formula & symmetry & theory & result \\
\hline
Nb3PTe3 & P63/m & r²SCAN & plasma frequency 1.84 eV; rms Fermi velocity 2.68 ×10⁵ m/s; resistivity times mean free path 43.4 ×10⁻¹⁶ Ω m²; lowest plasma frequency 1.43 eV; highest plasma frequency 2.45 eV; resistivity times mean free path along best axis 26.1 ×10⁻¹⁶ Ω m² \\
Sc$_{6}$GeSi$_{2}$Se$_{3}$ & C2/m & r²SCAN & field gradient Vzz (Ge) -1.96 ×10²¹ V/m²; field gradient's asymmetry (Ge) 0.38; quadrupole coupling size (Ge) 9.27 MHz; highest NQR line (Ge) 1.53 MHz; field gradient Vzz (Si) -0.72 ×10²¹ V/m²; field gradient's asymmetry (Si) 0.08 \\
RbTl$_{4}$I$_{5}$ & Immm & r2SCAN shifted to the HSE06 gap + spin-orbit coupling & refractive index at long wavelengths 2.30; electronic permittivity 5.27; refractive index at 589 nm 2.52; birefringence at long wavelengths 0.021; birefringence at 589 nm 0.047; onset of direct absorption at 1 per μm 2.57 eV \\
AgCrF$_{4}$ & Cmmm & HSE06 & calculated band gap 3.86 eV \\